non-crystalline InGaZnO₄, O atom (bonded to 2 Ga and 1 Zn; 2.61 Å from the defect) at interstitial H (charge -1; as H on metal; nearest metals Zn at 1.7 Å, Zn at 1.7 Å, Ga at 2.8 Å, Zn at 3.4 Å and Ga at 3.5 Å) | r²SCAN (remark: not checked against measurements; a learned potential made the glass; usually not the lowest form at this charge; includes a lasting rearrangement of the glass; without the cell's charged background, about 0.2 eV higher per unit of positive charge; with the core hole its sign may differ) | initial-state chemical shift of the O 1s binding energy from its mean in the defect-free film: 0.06 eV | initial-state ΔBE(O 1s) vs. the same atom without the defect: -0.02 eV